Q: What does B2GP-PLYP-D3(BJ)//ωB97X-D3(BJ) give for the gas-phase dissociative ionization e⁻ + Al(NMe2)2 → Al(NMe2) + NMe2⁺ + 2 e⁻ (remark: not checked against measurements; a ground state's spin is unsure; the ion is taken intact, though it has a lower isomer)?
A: The E_th (thermochemical, 0 K) is 10.82 eV.

Q: What does r2SCAN-D4/SMD//B3LYP-D4 give for the aqueous cleavage of the Si-F bond of Si(OSiH3)(OH)2-F (a cluster model of fluorinated SiO2) by water (extra explicit H2O: 3, medium: pure water, path: associative, not the lowest found) (remark: this method missed its lab check)?
A: The Gibbs energy of activation at 25 °C taken as the largest increase from the reactants or any preceding minimum is 63.1 kJ mol⁻¹.